Formula	Case	Method	Remark	Sn-F distance at the transition state (a bond that the reaction forms) [Å]	N-H distance at the transition state (a bond that the reaction forms) [Å]	F-H distance at the transition state (a bond that the reaction breaks) [Å]
NH2/NH-terminated β-Si3N4(0001) (6.0 NH2/nm², 6.0 NH/nm²)	etch step (*N)2(*NH)SnF + HF(g) → (*N)2SnF2···*NH2 (HF adding across the Sn-N back bond (to *NH); Sn in place of the reacting Si atom), in-plane cell area of 1.50 nm²	r2SCAN+rVV10	the saddle may be that of another motion	2.82	1.49	1.02